Simulation summary

Zn6Ni3RhCo2 (space group No. 71) was studied in HSE06 hybrid DFT, where its computed VBM–CBM gap equals 0.00 eV.
Within HSE06 hybrid DFT, CoLaPoO6 (space group No. 149) is found to have a computed VBM–CBM gap of 3.21 eV.
CdPb6Se7 (space group No. 139) (ε_biax = +0.5% in the (110) plane) was studied in HSE06 hybrid DFT, where its computed VBM–CBM gap equals 0.98 eV.
LaCu4In (space group F-43m) was studied in rev-vdW-DF2 (remark: doubtful: the gap is so narrow that the bands may be crossed or inverted), where its computed VBM–CBM gap equals 0.07 eV.